Calculated properties

We ran optB88-vdW on Sn₂S₃Se (space group No. 156) (+0.5% biaxial strain parallel to (0001)) and found that its average electron effective mass is 0.35 m_0.

We ran PET-OMat-S (machine-learned potential) on Pb₂FeNbO₆ (space group No. 123) (uniaxial strain ∥ [001]: +1.6%) and found that its V/N is 13.4 Å3/atom.

When ZnTe (space group No. 216) (uniaxial strain ∥ [110]: +3%) is calculated with PBE+D3(BJ), the E_strained − E_unstrained is 4.218 meV atom⁻¹ and the applied uniaxial stress (σ > 0 for tension) is 1.710 GPa.

We ran DFT (PBE) on Au₃In (space group No. 59) (uniaxial strain ∥ [100]: +2.4%) and found that its N(E) within ~0.2 eV of EF is 0.311 states/eV per atom.

When PbSb2O6-type CaSb₂O₆ (space group No. 162) (+2.4% biaxial strain parallel to (101̄0)) is calculated with DFT (PBEsol), the computed minimum vertical band gap is 3.020 eV.

We ran DFT (LDA) on Ni₂GeSi (space group No. 25) and found that its N(E) within ~0.2 eV of EF is 0.311 states/eV per atom and its average Fermi velocity is 5.863 10⁵ m/s.

We ran DFT (PBEsol) on TiMo2Ni9 (space group R3m) (+0.5% uniaxial strain along [0001]) and found that its lattice parameter a is 5.009 angstrom, its lattice parameter c is 18.97 angstrom, its ρ is 9.281 g/cm³, its mean nearest-neighbour distance is 2.485 angstrom, its shortest Ni nearest-neighbour distance is 2.453 angstrom and its longest Ni bond length in the first coordination shell is 2.644 angstrom.

When Fe5Co4Ni (space group R-3m) is calculated with MACE-MPA-0 (machine-learned potential), the formation enthalpy is -0.03 eV/atom.